Calculated properties

B3LYP-D4/C-PCM gives the second transition state in the aqueous cleavage of the Zn-O bond of Zn(OH)(H2O)2-OSn(OH)3 (a cluster model of an oxide of In, Ga, Zn or Sn, such as IGZO or ITO) by HCl (3 further explicit waters, etchant at 1 mol/L, its parts already together, a path on which the metal first binds the new group; at this point: Zn-O breaks) a Zn-O distance (bond to the leaving group) of 2.944 Å and a magnitude of the imaginary frequency of 61 cm-1.
ωB97X-D3(BJ) predicts that the gas-phase exchange reaction of platinum acetylacetonate, Pt(acac)2, with Zn(C2H5)2 yielding Pt(C2H5)(acac) and Zn(C2H5)(acac) (acac: acetylacetonate) has a Zn-O distance (new bond in the second product) of 1.95 Å, a Zn-O Mayer bond order (new bond in the second product) of 1.01 and a Hirshfeld charge on the Zn in the second product of 0.51 e.
ωB97X-D3(BJ) gives gaseous Zn(OH)(iPr-amd)⁻ (doublet, anion of: (N,N'-diisopropylacetamidinato)(hydroxo)zinc) (remark: the ion is at best metastable) a Zn-O distance of 1.920 Å, a shortest Zn-N distance (center to ligand) of 2.139 Å, a longest Zn-N distance (center to ligand) of 2.191 Å, a N-Zn-N angle of 62 degrees, a smallest N-Zn-O angle of 106 degrees and a largest N-Zn-O angle of 115 degrees.
B3LYP-D4/C-PCM predicts that the second transition state in the aqueous cleavage of the Zn-O bond of Zn(OH)(H2O)2-OGa(OH)2(H2O) (a cluster model of an oxide of In, Ga, Zn or Sn, such as IGZO or ITO) by HF2⁻ (3 further explicit waters, etchant at 1 mol/L, a path on which the metal first binds the new group; at this point: Zn-F forms) has a Zn-O distance (bond to the leaving group) of 1.971 Å, a magnitude of the imaginary frequency of 78 cm-1, a Zn-F distance (forming bond) of 2.881 Å and an angle between the forming bond and the bond to the leaving group of 80 degrees.
B3LYP-D4/C-PCM gives the second intermediate in the aqueous cleavage of the Zn-O bond of Zn(OH)(H2O)2-OSn(OH)3 (a cluster model of an oxide of In, Ga, Zn or Sn, such as IGZO or ITO) by oxalic acid (3 further explicit waters, etchant at 1 mol/L, a path on which the metal first binds the new group; at this point: with the bond whole and a new group other than water on the metal) a Zn-O distance (bond to the leaving group) of 2.057 Å.
B3LYP-D4/C-PCM gives the intermediate in the aqueous cleavage of the Zn-O bond of Zn(OH)(H2O)2-OIn(OH)2(H2O) (a cluster model of an oxide of In, Ga, Zn or Sn, such as IGZO or ITO) by HF (3 further explicit waters, etchant at 1 mol/L, a path on which the metal first binds the new group; at this point: with the bond whole and a new group other than water on the metal) a Zn-O distance (bond to the leaving group) of 2.001 Å, a Zn-F distance (new bond) of 1.917 Å and an angle between the new bond and the bond to the leaving group of 112 degrees.
PBE0-D3(BJ) gives gaseous Zn(OtBu)2 a Zn-O distance (centre to ligand) of 1.758 Å, an intrinsic atomic orbital charge on the central Zn of 1.41 e and a Bader charge on the central Zn of 1.21 e.
ωB97X-D3(BJ) predicts that gaseous Zn(OiPr)⁺ (singlet, cation of: isopropoxozinc) (remark: the ion is at best metastable) has a Zn-O distance of 1.783 Å.
B3LYP-D4/C-PCM gives the second transition state in the aqueous cleavage of the Zn-O bond of Zn(OH)(H2O)2-OGa(OH)2(H2O) (a cluster model of an oxide of In, Ga, Zn or Sn, such as IGZO or ITO) by oxalic acid (3 further explicit waters, etchant at 1 mol/L, a path on which the metal first binds the new group; at this point: Zn-O forms) a Zn-O distance (bond to the leaving group) of 2.018 Å, a magnitude of the imaginary frequency of 32 cm-1, a Zn-O distance (forming bond) of 2.877 Å and an angle between the forming bond and the bond to the leaving group of 73 degrees.
ωB97X-D3(BJ) predicts that the gas-phase formation of Zn(CH3O)(CH3) and CH4 from Zn(CH3)2 and CH3OH by protonolysis has a Zn-O distance (new bond in the first product) of 1.78 Å, a Zn-O Mayer bond order (new bond in the first product) of 0.89, a Hirshfeld charge on the Zn in the first product of 0.55 e, a H-C distance (new bond in the second product) of 1.10 Å and a H-C Mayer bond order (new bond in the second product) of 1.00.
B3LYP-D4/C-PCM gives the first transition state in the aqueous cleavage of the Zn-O bond of Zn(OH)(H2O)2-OSn(OH)3 (a cluster model of an oxide of In, Ga, Zn or Sn, such as IGZO or ITO) by F⁻ (3 further explicit waters, etchant at 1 mol/L, a path on which the metal first binds the new group; at this point: Zn-F forms) a Zn-O distance (bond to the leaving group) of 2.010 Å, a magnitude of the imaginary frequency of 80 cm-1, a Zn-F distance (forming bond) of 2.628 Å and an angle between the forming bond and the bond to the leaving group of 68 degrees.
ωB97X-D3(BJ) predicts that gaseous Zn(OSiH3) (name: (siloxo)zinc) has a Zn-O distance of 1.809 Å.
ωB97X-D3(BJ) gives gaseous Zn(OH) (name: hydroxozinc) a Zn-O distance of 1.822 Å.
ωB97X-D3(BJ) predicts that gaseous Zn(OAc)2 (name: bis(acetato)zinc) has a Zn-O distance (center to ligand) of 2.027 Å, a smallest O-Zn-O angle of 65 degrees and a largest O-Zn-O angle of 135 degrees.
B3LYP-D4/C-PCM predicts that the second transition state in the aqueous cleavage of the Zn-O bond of Zn(OH)(H2O)2-OSn(OH)3 (a cluster model of an oxide of In, Ga, Zn or Sn, such as IGZO or ITO) by H3PO4 (3 further explicit waters, etchant at 1 mol/L, a path on which the metal first binds the new group; at this point: Zn-O breaks) has a Zn-O distance (bond to the leaving group) of 2.955 Å and a magnitude of the imaginary frequency of 72 cm-1.
B3LYP-D4/C-PCM predicts that the first transition state in the aqueous cleavage of the Zn-O bond of Zn(OH)(H2O)2-OZn(OH)(H2O)2 (a cluster model of an oxide of In, Ga, Zn or Sn, such as IGZO or ITO) by acetic acid (3 further explicit waters, etchant at 1 mol/L, a path on which the metal first binds the new group; at this point: Zn-O forms) has a Zn-O distance (bond to the leaving group) of 1.934 Å, a magnitude of the imaginary frequency of 80 cm-1, a Zn-O distance (forming bond) of 2.846 Å and an angle between the forming bond and the bond to the leaving group of 79 degrees.
B3LYP-D4/C-PCM predicts that the second transition state in the aqueous cleavage of the Zn-O bond of Zn(OH)(H2O)2-OSn(OH)3 (a cluster model of an oxide of In, Ga, Zn or Sn, such as IGZO or ITO) by F⁻ (3 further explicit waters, etchant at 1 mol/L, a path on which the metal first binds the new group; at this point: Zn-O breaks) has a Zn-O distance (bond to the leaving group) of 2.615 Å and a magnitude of the imaginary frequency of 97 cm-1.
B3LYP-D4/C-PCM predicts that the first transition state in the aqueous cleavage of the Zn-O bond of Zn(OH)(H2O)2-OGa(OH)2(H2O) (a cluster model of an oxide of In, Ga, Zn or Sn, such as IGZO or ITO) by HF (3 further explicit waters, etchant at 1 mol/L, a path on which the metal first binds the new group; at this point: Zn-F forms) has a Zn-O distance (bond to the leaving group) of 1.980 Å, a magnitude of the imaginary frequency of 103 cm-1, a Zn-F distance (forming bond) of 2.640 Å and an angle between the forming bond and the bond to the leaving group of 67 degrees.
ωB97X-D3(BJ) predicts that gaseous Zn(OH)(Me-amd) (name: (N,N'-dimethylacetamidinato)(hydroxo)zinc) has a Zn-O distance of 1.804 Å, a Zn-N distance (center to ligand) of 2.020 Å, a N-Zn-N angle of 66 degrees, a smallest N-Zn-O angle of 143 degrees and a largest N-Zn-O angle of 150 degrees.
ωB97X-D3(BJ) predicts that gaseous Zn(OH)(Me-amd)⁻ (doublet, anion of: (N,N'-dimethylacetamidinato)(hydroxo)zinc) (remark: the ion is at best metastable) has a Zn-O distance of 1.905 Å, a Zn-N distance (center to ligand) of 2.157 Å, a N-Zn-N angle of 62 degrees and a N-Zn-O angle of 118 degrees.
B3LYP-D4/C-PCM gives the intermediate in the aqueous cleavage of the Zn-O bond of Zn(OH)(H2O)2-OZn(OH)(H2O)2 (a cluster model of an oxide of In, Ga, Zn or Sn, such as IGZO or ITO) by HF with H3O⁺ (3 further explicit waters, etchant at 1 mol/L, its parts already together, a path on which the metal first binds the new group; at this point: with the bond whole and a new group other than water on the metal) a Zn-O distance (bond to the leaving group) of 2.008 Å, a Zn-F distance (new bond) of 1.918 Å and an angle between the new bond and the bond to the leaving group of 108 degrees.
PBE0-D3(BJ) predicts that gaseous Zn(dmamp)2 (dmamp: 1-dimethylamino-2-methyl-2-propoxo) has a Zn-O distance (centre to ligand) of 1.862 Å, a Zn-N distance (centre to ligand) of 2.185 Å, an intrinsic atomic orbital charge on the central Zn of 1.44 e and a Bader charge on the central Zn of 1.23 e.
B3LYP-D4/C-PCM predicts that the fourth transition state in the aqueous cleavage of the Zn-O bond of Zn(OH)(H2O)2-OGa(OH)2(H2O) (a cluster model of an oxide of In, Ga, Zn or Sn, such as IGZO or ITO) by oxalic acid (3 further explicit waters, etchant at 1 mol/L, a path on which the metal first binds the new group; at this point: Zn-O breaks) has a Zn-O distance (bond to the leaving group) of 2.750 Å and a magnitude of the imaginary frequency of 89 cm-1.
B3LYP-D4/C-PCM predicts that the second transition state in the aqueous cleavage of the Zn-O bond of Zn(OH)(H2O)2-OGa(OH)2(H2O) (a cluster model of an oxide of In, Ga, Zn or Sn, such as IGZO or ITO) by H3PO4 (3 further explicit waters, etchant at 1 mol/L, a path on which the metal first binds the new group; at this point: Zn-O breaks) has a Zn-O distance (bond to the leaving group) of 2.983 Å and a magnitude of the imaginary frequency of 57 cm-1.